At the r²SCAN+rVV10 level, 2H-CrSe$_2$ (temperature: 300 K) shows a frequency below which heat is carried in 100 nm grains (50%) of 80 cm-1 and a frequency below which heat is carried in 100 nm grains (90%) of 127 cm-1.
According to DFT (r2SCAN), stannite Cu2CoSiS4 (at 300 K) has a frequency below which heat is carried in 100 nm grains (50%) of 60 cm-1 and a frequency below which heat is carried in 100 nm grains (90%) of 126 cm-1.
At the r²SCAN+U level, MgCo2V2O8 (space group C2/m) (at 300 K) shows a frequency below which heat is carried in 100 nm grains (50%) of 97 cm-1 and a frequency below which heat is carried in 100 nm grains (90%) of 285 cm-1.
According to r²SCAN+rVV10, Ba$_3$OTe$_2$ (space group Pnma, No. 62) (temperature: 600 K) has a frequency below which heat is carried in 100 nm grains (50%) of 36 cm-1 and a frequency below which heat is carried in 100 nm grains (90%) of 107 cm-1.
At the DFT (r2SCAN) level, Mg$_2$Cr$_3$TiS$_8$ (space group R$\bar{3}$m, No. 166) (temperature: 600 K) shows a frequency below which heat is carried in 100 nm grains (50%) of 74 cm-1 and a frequency below which heat is carried in 100 nm grains (90%) of 192 cm-1.
At the r²SCAN+rVV10 level, Ba4HfS6 (space group R-3c) (at 300 K) shows a frequency below which heat is carried in 100 nm grains (50%) of 45 cm-1 and a frequency below which heat is carried in 100 nm grains (90%) of 110 cm-1.
At the DFT (r2SCAN) level, MgIn2O4 (space group P4122) (at 600 K) shows a frequency below which heat is carried in 100 nm grains (50%) of 68 cm-1 and a frequency below which heat is carried in 100 nm grains (90%) of 149 cm-1.
At the DFT (r2SCAN) level, type-IV clathrate Si (space group P6/mmm, No. 191) (temperature: 600 K) shows a frequency below which heat is carried in 100 nm grains (50%) of 102 cm-1 and a frequency below which heat is carried in 100 nm grains (90%) of 223 cm-1.